compound; symmetry; method; lowest Γ-point phonon frequency excluding acoustic modes (imaginary reported as negative) [cm⁻¹]
NaHfPO5; C2/c; SevenNet-0+D3(BJ) (machine-learned potential); 40.41